DFT results

DFT (LDA) run on CuAu-ordered GaAlN2 (P-4m2) (remark: doubtful: it includes the strain energy of another functional's geometry) finished: ΔE relative to Pmn21 = 10.34 meV/atom